First-principles data

Formula; Case; Method; Remark; Co 2p3/2 CLS relative to the substrate component [eV]; Initial-state Co 2p3/2 chemical shift referenced to the substrate signal [eV]; Relaxation contribution to the Co 2p3/2 chemical shift with respect to the substrate peak [eV]
clean Co(0001) surface; "surface Co atom (bonded to 9 Co, and to Mo of the adsorbate; 0.1 Å below the adsorbate-free surface's top heavy atom) beside intact adsorbed MoO2Cl2, θ = 1.19 nm⁻²"; r2SCAN ΔSCF on r2SCAN+rVV10 geometries; "its lab check passed, but had no case like this; partly dissociated, with a bond stretched by over 18%; at best metastable, as a reacted form is lower; about the mean of a spin-split line"; 0.02; 0.01; 0.01